First-principles data

DFT (r2SCAN) run on tetragonal SnAlFe₆ (P4/mmm) finished: density of states within about 0.4 eV of the Fermi level = 0.743 states/eV per atom, spin polarisation near the Fermi level = -52.54 %, largest spin moment on one atom = 2.694 μB